First-principles data

| compound | symmetry | system | method | remark | result |
|---|---|---|---|---|---|
| Mg2CdZn2O5 | C2 | neutral Zn vacancy, 30-atom cell | PBEsol | - | net magnetic moment of the simulation cell (spin only) 2 Bohr magnetons; highest spin magnetic moment among all atomic sites 0.291 Bohr magnetons |
| YHf$_5$N$_6$ | C2/m | (010) surface plane, d$_{slab}$ = 14.5 Å | HSEsol | doubtful | density of electronic states g(E) within roughly 0.2 eV on either side of the Fermi level 0.282 states/eV per atom |